Simulation summary

Task: estimate the r2SCAN result for Sc3Al [Immm].
Answer: first-neighbor distance r(Sc–Al) 2.90 Å

Q: What does r2SCAN give for orthorhombic Li$_4$AgGe [Cmcm, No. 63]?
A: The NN Li–Li separation is 2.46 Å and the first-neighbor distance r(Ag–Ge) is 2.66 Å.

Task: estimate the r2SCAN result for BaYCuO3 [Cmcm].
Answer: first-neighbor distance r(Cu–O) 1.80 Å, first-neighbor distance r(Y–O) 2.25 Å and first-neighbor distance r(Ba–O) 2.53 Å

Q: What does r2SCAN give for cubic TiFeCuAl [F$\bar{4}$3m, No. 216]?
A: The first-neighbor distance r(Fe–Al) is 2.58 Å, the first-neighbor distance r(Ti–Cu) is 2.58 Å and the first-neighbor distance r(Ti–Fe) is 2.58 Å.

Task: estimate the r2SCAN result for trigonal ScCu$_8$Ga$_3$ [P3m1, No. 156].
Answer: NN Cu–Cu separation 2.38 Å, first-neighbor distance r(Cu–Ga) 2.72 Å and first-neighbor distance r(Sc–Cu) 2.83 Å

Task: estimate the r2SCAN result for orthorhombic Sc$_6$SiS$_4$ [Cmcm, No. 63].
Answer: first-neighbor distance r(Sc–S) 2.49 Å and first-neighbor distance r(Sc–Si) 2.69 Å

Q: What does r2SCAN give for Hf6AuBi2 [P-62m]?
A: The first-neighbor distance r(Hf–Au) is 2.71 Å and the first-neighbor distance r(Hf–Bi) is 2.99 Å.

Q: What does r2SCAN give for orthorhombic La$_2$NiRhSn$_4$ [Amm2, No. 38]?
A: The first-neighbor distance r(Ni–Sn) is 2.47 Å, the first-neighbor distance r(Rh–Sn) is 2.56 Å and the first-neighbor distance r(La–Sn) is 3.38 Å.